Simulation summary

RbCaSbI6 (P312), -0.75% biaxial strain in the (0001) plane by SG4 → E(ε) − E(0) 0.251 meV per atom, direction-averaged in-plane stress σ_ip (positive for tension) -0.107 GPa